Computed values

Ga2O3–In2O3 glass (95 mol% Ga2O3, 5 mol% In2O3) was studied in r2SCAN+rVV10 (remark: a learned potential made the glass), where its vibrational specific heat (harmonic, T = 100 K) equals 0.197 J/g·K, its vibrational specific heat (harmonic, T = 150 K) equals 0.298 J/g·K, its vibrational specific heat (harmonic, T = 200 K) equals 0.376 J/g·K, its vibrational specific heat (harmonic, T = 250 K) equals 0.437 J/g·K, its vibrational specific heat (harmonic, T = 300 K) equals 0.482 J/g·K and its vibrational specific heat (harmonic, T = 400 K) equals 0.540 J/g·K.
Within r2SCAN+rVV10, (TiO2)0.802(Nb2O5)0.162(Ta2O5)0.036 glass (remark: a learned potential made the glass) is found to have a vibrational specific heat (harmonic, T = 100 K) of 0.212 J/g·K, a vibrational specific heat (harmonic, T = 150 K) of 0.335 J/g·K, a vibrational specific heat (harmonic, T = 200 K) of 0.433 J/g·K, a vibrational specific heat (harmonic, T = 250 K) of 0.507 J/g·K, a vibrational specific heat (harmonic, T = 300 K) of 0.562 J/g·K and a vibrational specific heat (harmonic, T = 400 K) of 0.634 J/g·K.